Computed values

TaNb2W3Al2 [C2, No. 5]
functional: r²SCAN
mean distance from the Nb site to its 14 nearest neighbours: 2.952 Å